Computed values

tetragonal barium diuranate (BaU₂O₇) (I4/mmm, no. 139) by r2SCAN+U → net moment 0.0 μB/atom
orthorhombic lanthanum cuprate by r²SCAN → energy of formation -2.8 eV/atom
rhombohedral Ca₃MgTcO₆ (R-3c, no. 167) by r²SCAN → shear modulus 67 GPa, Young's modulus 170 GPa
monoclinic LaNiO₂ (C2/m, no. 12) by r2SCAN+U → net moment 0.0 μB/atom